Computed values

We ran HSE06 on the Ga-Mg pair (GaAl–MgAl) in 2H-aluminum nitride (charge 0, spin 1/2, about Cs symmetry, nucleus: Mg with 4 N at 1.99 to 2.24 Å, part of the defect, 2.24 Å from the atom with the most spin) (remark: the isotropic part lacks core polarization) and found that its ²⁵Mg principal hyperfine coupling constant of smallest magnitude is 5.23 MHz, its intermediate-magnitude principal value of the ²⁵Mg hyperfine tensor is 10.6 MHz and its largest-magnitude principal value of the ²⁵Mg hyperfine tensor is 10.6 MHz. We ran HSE06 on the Mg-W pair (MgHf–WHf) in HZO (Pc) (polar orthorhombic phase, Hf and Zr in alternate (001) planes, charge -2, spin 1, about C1 symmetry, nucleus: Mg with 6 O at 2.07 to 2.30 Å, part of the defect, 3.57 Å from the atom with the most spin) (remark: the isotropic part lacks core polarization) and found that its ²⁵Mg principal hyperfine coupling constant of smallest magnitude is -0.68 MHz, its intermediate-magnitude principal value of the ²⁵Mg hyperfine tensor is -0.69 MHz and its largest-magnitude principal value of the ²⁵Mg hyperfine tensor is -1.07 MHz. We ran HSE06 on substitutional Pd on the Mg site (PdMg) in B1 magnesium oxide (charge 0, spin 1, about Oh symmetry, nucleus: Mg with 6 O at 2.04 to 2.11 Å, 4.24 Å from the atom with the most spin, mean of 6 alike) (remark: the isotropic part lacks core polarization) and found that its ²⁵Mg principal hyperfine coupling constant of smallest magnitude is -1.51 MHz, its intermediate-magnitude principal value of the ²⁵Mg hyperfine tensor is -1.51 MHz and its largest-magnitude principal value of the ²⁵Mg hyperfine tensor is -2.23 MHz. We ran HSE06 on the C-Mg pair (CB–MgB) in boron nitride (F-43m) (charge +1, spin 1/2, about Cs symmetry, nucleus: Mg with 4 N at 1.83 to 1.85 Å, part of the defect, 1.85 Å from the atom with the most spin) (remark: the isotropic part lacks core polarization) and found that its ²⁵Mg principal hyperfine coupling constant of smallest magnitude is -0.72 MHz, its intermediate-magnitude principal value of the ²⁵Mg hyperfine tensor is 11.0 MHz and its largest-magnitude principal value of the ²⁵Mg hyperfine tensor is 11.0 MHz. When the F-Mg pair (FO–MgTi) in anatase titanium dioxide (I41/amd) (charge 0, spin 1/2, about C2v symmetry, nucleus: Mg with 5 O at 2.03 to 2.17 Å and 1 F at 2.08 Å, part of the defect, 2.17 Å from the atom with the most spin) is calculated with HSE06 (remark: this charge is never the stable one; the isotropic part lacks core polarization), the ²⁵Mg principal hyperfine coupling constant of smallest magnitude is 0.99 MHz, the intermediate-magnitude principal value of the ²⁵Mg hyperfine tensor is 1.75 MHz and the largest-magnitude principal value of the ²⁵Mg hyperfine tensor is 1.79 MHz.